cation–anion codoped Pca2₁ ZrO2 (Nb on 3.12% of cation sites, N on 1.56% of anion sites), stress-free boundary conditions, one quasirandom Zr31NbO63N simulation cell, whole-cell polarization switching that swaps polar and spacer layers by LDA (remark: not checked against measurements) → energy of the reversed state relative to the start, with the dopants left in place 3.2 meV per formula unit, spontaneous polarization (half the charge switched along c) 57.1 μC/cm²
cation-codoped polar orthorhombic Hf0.5Zr0.5O2 containing Gd (6.25% of cation sites) and Ta (6.25% of cation sites), zero stress, single Hf14Zr14Gd2Ta2O64 SQS, homogeneous polarization switching via the tetragonal phase by r²SCAN+rVV10 (remark: not checked against measurements) → energy of the reversed state relative to the start, with the dopants left in place -4.7 meV per formula unit, spontaneous polarization (half the charge switched along c) 53.1 μC/cm²
Ti-doped polar orthorhombic ZrO2 (Pca2₁) with Ti on 6.25% of cation sites, stress-free boundary conditions, one quasirandom Zr30Ti2O64 simulation cell, whole-cell polarization switching that swaps polar and spacer layers by PBEsol (remark: not checked against measurements) → energy of the reversed state relative to the start, with the dopants left in place 0.0 meV per formula unit, spontaneous polarization (half the charge switched along c) 53.7 μC/cm²
polar o-phase (Pca21) Hf0.75Zr0.25O2 containing uncompensated O vacancies at a site concentration of 1.56%, stress-free boundary conditions, one quasirandom Hf24Zr8O63 simulation cell, whole-cell polarization switching that swaps polar and spacer layers by r2SCAN (remark: not checked against measurements) → energy of the reversed state relative to the start, with the dopants left in place 8.1 meV per formula unit, spontaneous polarization (half the charge switched along c) 52.2 μC/cm²
cation-codoped polar orthorhombic HfO2 containing La (12.5% of cation sites) and W (6.25% of cation sites), stress-free boundary conditions, one quasirandom Hf26La4W2O64 simulation cell, whole-cell polarization switching that swaps polar and spacer layers by PBEsol (remark: not checked against measurements) → energy of the reversed state relative to the start, with the dopants left in place 12.3 meV per formula unit, spontaneous polarization (half the charge switched along c) 44.9 μC/cm²
Ti-doped polar orthorhombic ZrO2 (Pca2₁) with Ti on 25% of cation sites, stress-free boundary conditions, one quasirandom Zr24Ti8O64 simulation cell, whole-cell polarization switching that swaps polar and spacer layers by LDA (remark: not checked against measurements) → energy of the reversed state relative to the start, with the dopants left in place -2.3 meV per formula unit, spontaneous polarization (half the charge switched along c) 57.0 μC/cm²
Ge-doped, O-deficient polar orthorhombic Pca2_1 Hf0.5Zr0.5O2 with Ge on 6.25% of cation sites and uncompensated vacancies on 1.56% of O sites, stress-free boundary conditions, one quasirandom Hf15Zr15Ge2O63 simulation cell, whole-cell polarization switching that swaps polar and spacer layers by LDA (remark: not checked against measurements) → energy of the reversed state relative to the start, with the dopants left in place 20.8 meV per formula unit, spontaneous polarization (half the charge switched along c) 48.6 μC/cm²
HfO2 in the polar orthorhombic Pca2_1 structure with Ce replacing 12.5% of the cations, the dopants filling adjacent (001) cation planes of the polar phase in turn, Hf28Ce4O64 cell at zero stress, coherent polarization reversal in which polar layers become spacers and vice versa by LDA (remark: not checked against measurements) → energy of the reversed state relative to the start, with the dopants left in place 0.0 meV per formula unit, spontaneous polarization (half the charge switched along c) 50.5 μC/cm²
cation-codoped polar orthorhombic ZrO2 containing Ga (3.12% of cation sites) and Ta (3.12% of cation sites), stress-free boundary conditions, one quasirandom Zr30GaTaO64 simulation cell, whole-cell polarization switching that swaps polar and spacer layers by PBEsol (remark: not checked against measurements) → energy of the reversed state relative to the start, with the dopants left in place -1.1 meV per formula unit, spontaneous polarization (half the charge switched along c) 52.0 μC/cm²
aluminum-substituted HfO2 in the ferroelectric o-phase (Pca21) with a cation doping level of 6.25%, a compensating vacancy concentration of 1.56% of O sites and sequential dopant filling of adjacent (001) cation layers, Hf30Al2O63 cell at zero stress, coherent polarization reversal in which polar layers become spacers and vice versa by LDA (remark: not checked against measurements) → energy of the reversed state relative to the start, with the dopants left in place 29.5 meV per formula unit, spontaneous polarization (half the charge switched along c) 50.9 μC/cm²
polar orthorhombic (Pca21) Hf0.5Zr0.5O2 with Sc on 6.25% of the cation sites and compensating vacancies on 1.56% of the O sites, (001) film at +2% biaxial strain, one quasi-random Hf15Zr15Sc2O63 cell, uniform polarization reversal with the polar and spacer layers swapping roles by r²SCAN+rVV10 (remark: not checked against measurements) → energy of the reversed state relative to the start, with the dopants left in place 5.9 meV per formula unit, spontaneous polarization (half the charge switched along c) 42.8 μC/cm²
cation–anion codoped Pca2₁ Hf0.5Zr0.5O2 (Nb on 12.5% of cation sites, N on 6.25% of anion sites), stress-free boundary conditions, one quasirandom Hf14Zr14Nb4O60N4 simulation cell, whole-cell polarization switching that swaps polar and spacer layers by PBEsol (remark: not checked against measurements) → energy of the reversed state relative to the start, with the dopants left in place 33.2 meV per formula unit, spontaneous polarization (half the charge switched along c) 57.4 μC/cm²
Ge-doped polar orthorhombic ZrO2 (Pca2₁) with Ge on 6.25% of cation sites, ε = -2% (biaxial), (111) film, Zr30Ge2O64 SQS supercell, uniform P reversal along the tetragonal-mediated path by r²SCAN+rVV10 (remark: not checked against measurements) → energy of the reversed state relative to the start, with the dopants left in place -2.6 meV per formula unit, spontaneous polarization (half the charge switched along c) 45.5 μC/cm², spontaneous polarization (normal to the film) 27.3 μC/cm²
polar orthorhombic (Pca21) ZrO2 with Lu on 6.25% of the cation sites and Ta on 6.25% of the cation sites, stress-free, one quasi-random Zr28Lu2Ta2O64 cell, uniform polarization reversal with the polar and spacer layers swapping roles by r²SCAN+rVV10 (remark: not checked against measurements) → energy of the reversed state relative to the start, with the dopants left in place -1.3 meV per formula unit, spontaneous polarization (half the charge switched along c) 53.6 μC/cm²
polar orthorhombic (space group No. 29) Hf0.5Zr0.5O2 co-substituted with La (3.12% of cation sites) and Sc (3.12% of cation sites) plus compensating O-site vacancies (1.56% of O sites), stress-free boundary conditions, one quasirandom Hf15Zr15LaScO63 simulation cell, whole-cell polarization switching that swaps polar and spacer layers by r2SCAN (remark: not checked against measurements) → energy of the reversed state relative to the start, with the dopants left in place 14.0 meV per formula unit, spontaneous polarization (half the charge switched along c) 46.5 μC/cm²
cation-codoped polar orthorhombic ZrO2 containing Al (6.25% of cation sites) and Ta (6.25% of cation sites), stress-free boundary conditions, one quasirandom Zr28Al2Ta2O64 simulation cell, whole-cell polarization switching that swaps polar and spacer layers by r²SCAN+rVV10 (remark: not checked against measurements) → energy of the reversed state relative to the start, with the dopants left in place 9.3 meV per formula unit, spontaneous polarization (half the charge switched along c) 46.7 μC/cm²
HfO2:Sr (Pca2₁, 3.12% cation-site substitution, 1.56% of O sites vacant for charge balance), stress-free boundary conditions, one quasirandom Hf31SrO63 simulation cell, whole-cell polarization switching that swaps polar and spacer layers by PBEsol (remark: not checked against measurements) → energy of the reversed state relative to the start, with the dopants left in place 20.7 meV per formula unit, spontaneous polarization (half the charge switched along c) 49.7 μC/cm²
Ge-doped polar orthorhombic Hf0.5Zr0.5O2 (Pca2₁) with Ge on 9.38% of cation sites, stress-free boundary conditions, one quasirandom Zr15Hf14Ge3O64 simulation cell, whole-cell polarization switching that swaps polar and spacer layers by PBEsol (remark: not checked against measurements) → energy of the reversed state relative to the start, with the dopants left in place -1.0 meV per formula unit, spontaneous polarization (half the charge switched along c) 40.8 μC/cm²
Hf0.5Zr0.5O2:Be (Pca2₁, 3.12% cation-site substitution, 1.56% of O sites vacant for charge balance), stress-free boundary conditions, one quasirandom Zr16Hf15BeO63 simulation cell, whole-cell polarization switching that swaps polar and spacer layers by r²SCAN+rVV10 (remark: not checked against measurements) → energy of the reversed state relative to the start, with the dopants left in place 4.1 meV per formula unit, spontaneous polarization (half the charge switched along c) 47.5 μC/cm²
polar orthorhombic (Pca21) ZrO2 with Ga on 6.25% of the cation sites and Ta on 6.25% of the cation sites, stress-free, one quasi-random Zr28Ga2Ta2O64 cell, uniform polarization reversal with the polar and spacer layers swapping roles by PBEsol (remark: not checked against measurements) → energy of the reversed state relative to the start, with the dopants left in place 8.1 meV per formula unit, spontaneous polarization (half the charge switched along c) 49.3 μC/cm²
Pca21-phase Hf0.5Zr0.5O2 with scandium on 6.25% of its cation sites, 1.56% of its O sites vacant to compensate and a further 3.12% vacant without compensation, stress-free boundary conditions, one quasirandom Hf15Zr15Sc2O61 simulation cell, whole-cell polarization switching that swaps polar and spacer layers by r2SCAN (remark: not checked against measurements) → energy of the reversed state relative to the start, with the dopants left in place 23.1 meV per formula unit, spontaneous polarization (half the charge switched along c) 50.9 μC/cm²
ZrO2:Sc (Pca2₁, 6.25% cation-site substitution, 1.56% of O sites vacant for charge balance), ε = +3% (biaxial), (111) film, Zr30Sc2O63 SQS supercell, uniform P reversal along the tetragonal-mediated path by r²SCAN+rVV10 (remark: not checked against measurements; the polar phase is strongly distorted; the tetragonal structure is distorted) → energy of the reversed state relative to the start, with the dopants left in place 10.1 meV per formula unit, spontaneous polarization (half the charge switched along c) 37.8 μC/cm², spontaneous polarization (normal to the film) 21.2 μC/cm²
cation-codoped polar orthorhombic HfO2 containing Y (12.5% of cation sites) and Nb (12.5% of cation sites), stress-free boundary conditions, one quasirandom Hf24Y4Nb4O64 simulation cell, whole-cell polarization switching that swaps polar and spacer layers by PBEsol (remark: not checked against measurements) → energy of the reversed state relative to the start, with the dopants left in place -5.2 meV per formula unit, spontaneous polarization (half the charge switched along c) 53.2 μC/cm²
polar orthorhombic (Pca21) HfO2 with Zr on 75% of the cation sites, with the dopants filling adjacent cation planes in turn, normal to the polar phase's a axis, stress-free, Zr24Hf8O64 cell, uniform polarization reversal with the polar and spacer layers swapping roles by r2SCAN (remark: not checked against measurements) → energy of the reversed state relative to the start, with the dopants left in place 0.0 meV per formula unit, spontaneous polarization (half the charge switched along c) 52.0 μC/cm²
C-doped polar orthorhombic HfO2 (Pca2₁) with C on 6.25% of cation sites, zero stress, one Hf30C2O64 SQS supercell, coherent switching, oxygen moving across the cation planes, Pbcm pathway by LDA (remark: not checked against measurements) → energy of the reversed state relative to the start, with the dopants left in place 0.0 meV per formula unit, spontaneous polarization (half the charge switched along c) 72.1 μC/cm²
Ce-doped polar orthorhombic Hf0.5Zr0.5O2 (Pca2₁) with Ce on 6.25% of cation sites, stress-free boundary conditions, one quasirandom Hf15Zr15Ce2O64 simulation cell, whole-cell polarization switching that swaps polar and spacer layers by r2SCAN (remark: not checked against measurements) → energy of the reversed state relative to the start, with the dopants left in place -0.3 meV per formula unit, spontaneous polarization (half the charge switched along c) 49.4 μC/cm²
polar orthorhombic (Pca21) ZrO2 with Ti on 3.12% of the cation sites, stress-free, one quasi-random Zr31TiO64 cell, uniform polarization reversal with the polar and spacer layers swapping roles by r²SCAN+rVV10 (remark: not checked against measurements) → energy of the reversed state relative to the start, with the dopants left in place 0.0 meV per formula unit, spontaneous polarization (half the charge switched along c) 53.2 μC/cm²
polar orthorhombic (Pca21) Hf0.5Zr0.5O2 with Ge on 3.12% of the cation sites and uncompensated vacancies on 3.12% of the O sites, stress-free, one quasi-random Zr16Hf15GeO62 cell, uniform polarization reversal with the polar and spacer layers swapping roles by r2SCAN (remark: not checked against measurements) → energy of the reversed state relative to the start, with the dopants left in place -0.6 meV per formula unit, spontaneous polarization (half the charge switched along c) 47.7 μC/cm²
Ti-doped polar orthorhombic ZrO2 (Pca2₁) with Ti on 12.5% of cation sites, stress-free boundary conditions, one quasirandom Zr28Ti4O64 simulation cell, whole-cell polarization switching that swaps polar and spacer layers by LDA (remark: not checked against measurements) → energy of the reversed state relative to the start, with the dopants left in place 0.5 meV per formula unit, spontaneous polarization (half the charge switched along c) 57.2 μC/cm²
HfO2:Gd (Pca2₁, 6.25% cation-site substitution, 1.56% of O sites vacant for charge balance), stress-free boundary conditions, one quasirandom Hf30Gd2O63 simulation cell, whole-cell polarization switching that swaps polar and spacer layers by r²SCAN+rVV10 (remark: not checked against measurements) → energy of the reversed state relative to the start, with the dopants left in place 18.8 meV per formula unit, spontaneous polarization (half the charge switched along c) 49.4 μC/cm²
polar orthorhombic (Pca21) ZrO2 with Mg on 3.12% of the cation sites and compensating vacancies on 1.56% of the O sites, (111) film at -2% biaxial strain, one quasi-random Zr31MgO63 cell, uniform polarization reversal through the tetragonal structure by r2SCAN (remark: not checked against measurements) → energy of the reversed state relative to the start, with the dopants left in place 9.9 meV per formula unit, spontaneous polarization (half the charge switched along c) 50.5 μC/cm²
Si-doped polar orthorhombic Hf0.5Zr0.5O2 (Pca2₁) with Si on 3.12% of cation sites, stress-free boundary conditions, one quasirandom Zr16Hf15SiO64 simulation cell, whole-cell polarization switching that swaps polar and spacer layers by LDA (remark: not checked against measurements) → energy of the reversed state relative to the start, with the dopants left in place 1.2 meV per formula unit, spontaneous polarization (half the charge switched along c) 53.1 μC/cm²